Calculated properties

V2Mo5 (space group C2/m, #12), (001) surface plane, 6.8-Å-thick slab by DFT (PBEsol) → workfunction 3.8 eV
Rb2AgCoCl6 (space group P-3m1, #164) by PET-OMat-S (machine-learned potential) → Hill shear modulus 3.31 GPa, E_Hill 8.89 GPa, elastic modulus C11 20.02 GPa, elastic modulus C12 6.18 GPa, elastic modulus C13 0.75 GPa, elastic modulus C33 31.03 GPa
ordered PbSe0.375Te0.625 (space group P2/m, #10), Sb-on-Te substitution (site 1 of 3), 1/10 substitution by PET-OMAD-S (machine-learned potential) → energy of substitution 1.0 eV
ordered Cs0.5Rb1.5TeCl4Br2 (space group P-4m2, #115) by hybrid DFT (HSE06) → calculated band gap 3.0 eV
TaSSe, As-on-S substitution in a sheet, 1/12 substitution by DFT (PBEsol) (remark: doubtful) → energy of substitution 2.1 eV
InGa3Al2N3AsP2 (space group P1, #1) by PET-OMat-S (machine-learned potential) → E_f -0.2 eV atom⁻¹
Rh5NiS8 (space group I-4m2, #119) by DFT (r2SCAN) → electronic density of states near the Fermi level (within about 0.4 eV) 0.546 states/eV per atom
MoFeRh14 (space group P4/mmm, #123), Ag-on-Rh substitution (site 2 of 5), 1/28 substitution by PBEsol+DMFT → maximum long-time d-shell magnetic moment in the paramagnetic phase 2.587 μ_B, maximum equal-time d-shell moment 2.849 μ_B
CaBiO3 (space group C2/c) by AM05 → calculated largest spacing between adjacent energy levels near the Fermi level 1.047 eV, calculated highest occupied to lowest unoccupied eigenvalue gap 1.047 eV
KAgO2 (space group Cmcm) by DFT (r2SCAN) → calculated band gap 1.3 eV
AuCu5Sn5Bi (space group P1), neutral Cu-on-Sn antisite (site 2 of 5), 24-atom cell by DFT (PBEsol) → electronic density of states near the Fermi level (within about 0.4 eV) 0.362 states/eV per atom
CrIr2Zn (space group P4/mmm, #123), neutral missing Ir atom, 32-atom supercell, referenced to the pure elements by PET-OMat-S (machine-learned potential) → energy of formation 2.2 eV